Computed values

crystal  symmetry  system  theory  result
Ba2La2O5  P21/c  -  PBEsol  atomic volume 18 Å3/atom
Cd5SSeTe3  No. 160  at the lattice parameters of Hg5SSeTe3  HSE06  calculated band gap Eg 1.0 eV